First-principles data

LaMn₁₂ (No. 139)
functional: PET-OMat-S (machine-learned potential)
lowest ω_opt(Γ) (< 0 if imaginary): 117.2 cm-1